Computed values

| Compound | Symmetry | Functional | Magnetic moment [Bohr magnetons per atom] |
|---|---|---|---|
| CaNa$_2$O$_4$Si | Pc | r2SCAN meta-GGA | 0.00 |